Calculated properties

PBE run on Ni1 Si1 Tm1 (space group Pnma) finished: bulk modulus = 119 GPa
r2SCAN run on B4 Nb3 (space group Immm) finished: bulk modulus = 284 GPa